Task: estimate the GGA-PBEsol result for rhombohedral Ag$_{2}$Cu$_{3}$ (R-3m).
Answer: lowest optical phonon at the zone centre (negative if imaginary) 52.54 cm⁻¹

Q: What does HSE06 hybrid DFT give for Sr2GeN2 (Cmce)?
A: The calculated band gap is 0.00 eV.

Q: What does r2SCAN meta-GGA give for monoclinic TaV$_{5}$C$_{4}$(100) (C2/m) (12.3-Å-thick slab)?
A: The density of states within about 0.2 eV of the Fermi level is 0.801 states/eV per atom.

Task: estimate the HSEsol result for hexagonal NpCl$_{3}$(0001) (P6$_{3}$/m) (10.5-Å-thick slab).
Answer: electron affinity 2.74 eV

Task: estimate the GGA-PBEsol result for Sn substituting for Al in Y3Ni6Al2 (Im-3m) (1 in 8).
Answer: density of states within about 0.4 eV of the Fermi level 0.682 states/eV per atom

Task: estimate the r²SCAN+D4 result for a Bi substitutional on Te in cubic K$_{3}$TeH (Pm-3m) (site fraction 1/8).
Answer: net spin moment of the cell 1 μB

Task: estimate the r²SCAN+rVV10 result for triclinic H$_{2}$CuFe$_{2}$As$_{2}$O$_{10}$ (P-1) (remark: not the ground state).
Answer: calculated widest gap near the Fermi level 1.506 eV and calculated gap between filled and empty levels 1.506 eV

When undoped SiC (15R, R3m) is measured, the band gap is 3.02 eV.
Task: estimate the RS-DDH result for W substituting for Si (site 4 of 5) in 15R-SiC (R3m) (1 in 35).
Answer: calculated widest gap near the Fermi level 1.393 eV, calculated gap between filled and empty levels 1.343 eV, net spin moment of the cell 2 μB and largest spin moment on one atom 1.327 μB

Q: What does GGA-PBEsol give for ScCuSe2 (P2/m)?
A: The bulk modulus is 67 GPa.

Task: estimate the HSE06 hybrid DFT result for tetragonal Sc$_{2}$TiNbGe$_{2}$(001) (P-4m2) (7.3-Å-thick slab) (remark: doubtful: it includes the strain energy of another functional's geometry).
Answer: surface energy 1.03 J/m2

Q: What does rev-vdW-DF2 give for a neutral Y-site vacancy in tetragonal YPt$_{5}$As (P4/mmm) (pure-element reservoirs, 28-atom supercell) (remark: doubtful: it includes the strain energy of another functional's geometry)?
A: The defect formation energy is 5.50 eV.

Task: estimate the MACE-MPA-0+D3(BJ) (machine-learned potential) result for trigonal Rb$_{2}$MgFeH$_{6}$(11-20) (P-3m1) (11.9-Å-thick slab).
Answer: surface energy 0.48 J/m2